{"compound": "trigonal Ti3O(0001) on cubic LaN(100)", "method": "r²SCAN+rVV10", "shortest interatomic distance across the interface [angstrom]": 1.92, "interfacial dipole shift [eV]": 2.47}
{"compound": "fcc Pt(111) on cubic Laves phase PrPt2(111)", "method": "r²SCAN+rVV10", "interface separation energy [J/m²]": 4.11, "shortest interatomic distance across the interface [angstrom]": 2.64, "work function of Pt minus that of PrPt2 [eV]": 2.28}
{"compound": "monoclinic MgV2O6(001) on fluorite ThO2(110)", "method": "r²SCAN+rVV10", "interface separation energy [J/m²]": 0.978, "shortest interatomic distance across the interface [angstrom]": 1.80, "interfacial dipole shift [eV]": 2.17}
{"compound": "tetragonal ZnSiAs2(110) covered by α-Al(110)", "method": "r²SCAN+rVV10 with HSE06 band edges", "remark": "this method failed a lab check: a barrier's change between two metals on one substrate", "n-type Schottky barrier height [eV]": 1.06, "p-type Schottky barrier height [eV]": 0.635}
{"compound": "P42/mnm MoO2(100) on R32 Ni3S2(10-11), fit 2", "method": "r²SCAN+rVV10", "interface separation energy [J/m²]": 0.661, "shortest interatomic distance across the interface [angstrom]": 1.95, "work function of MoO2 minus that of Ni3S2 [eV]": 1.49}
{"compound": "Al2Cu4Y", "space_group": "I4/mmm, tetragonal", "method": "r2SCAN", "shear modulus [GPa]": 59, "modulus of elasticity [GPa]": 153}
{"compound": "orthorhombic Sr3Sn2O7(100) covered by cubic TaIr3(110)", "method": "r²SCAN+rVV10 with HSE06 band edges", "remark": "this method failed a lab check: a barrier's change between two metals on one substrate", "n-type Schottky barrier height [eV]": 0.263, "p-type Schottky barrier height [eV]": 3.87}
{"compound": "Fm-3m VH2(111) on 6H SiC(10-10)", "method": "r²SCAN+rVV10 with HSE06 band edges", "remark": "this method failed a lab check: a barrier's change between two metals on one substrate", "n-type Schottky barrier height [eV]": 1.24, "p-type Schottky barrier height [eV]": 1.68}